## bare GaAs(110) surface, surface As atom (bonded to 3 Ga, and to B of the adsorbate; 0.3 Å below the adsorbate-free surface's top heavy atom) beside intact adsorbed BCl3, surface coverage 0.74 nm⁻²
r²SCAN ΔSCF on r²SCAN+rVV10 geometries results
remark: its lab check passed, but had no case like this
As 3d5/2 binding energy shift relative to the substrate peak: 0.48 eV
initial-state component of the As 3d5/2 binding energy shift with respect to the substrate line: 0.28 eV
final-state component of the As 3d5/2 CLS (referenced to the substrate line): 0.20 eV